BaOsFeO6 [P312], neutral F interstitial, 27-atom cell, from the pure elements / PBEsol (remark: doubtful) / E_f: -1.2 eV
ThNAt [P4/nmm, tetragonal], nanosheet, 3-layer / r2SCAN+rVV10 / orientationally averaged effective hole mass (harmonic average): 0.364 m_0
Ba₂TaAs₃, (100)-oriented film, ~13 Å thick, indexed on the ordered crystal's axes / r2SCAN / calculated band gap: 0.0 eV
ScTiRh [P4/nmm, tetragonal] / optB88-vdW / density of electronic states g(E) within roughly 0.4 eV on either side of the Fermi level: 1.028 states/eV per atom